Computed values

Within DFT (PBE), HgF2 in #186 is found to have a magnetic moment of 0.00 μB/atom.
Within DFT (PBE), CsLuO2 in #129 is found to have a formation energy of -2.58 eV/atom.
Within HSE06 hybrid DFT, CdAs2O6 in P-31m is found to have a computed band gap of 4.25 eV.
Within r²SCAN+rVV10, CuSe2O5 in #15 is found to have a magnetic moment of 0.00 μB/atom.
Within DFT (PBE), Ca3Ni7B2 in #166 is found to have a shear modulus of 54.7 GPa and a Young's modulus of 140 GPa.
Cs2NaScI6 in #225 was studied in r²SCAN+rVV10, where its formation energy equals -1.61 eV/atom.
Al2(CN2)3 in #12 was studied in DFT (PBE), where its computed least direct gap equals 2.89 eV.
Within r²SCAN+rVV10, EuO(OH) in #31 is found to have a computed band gap of 0.26 eV.